- niobium boride (NbB2) (space group P6/mmm), O trapped at a vacancy of Nb, oxygen with 2 B in its first coordination shell: r2SCAN+rVV10 on rescaled r2SCAN geometries (remark: not checked against measurements; the real crystal is probably full of vacancies, unlike this ideal one) vacancy trapping energy of interstitial oxygen neglecting zero-point energy (positive when trapping is favorable) 1.29 eV, energy released when the vacancy captures an interstitial O atom (positive if exothermic, with r²SCAN zero-point correction) 1.31 eV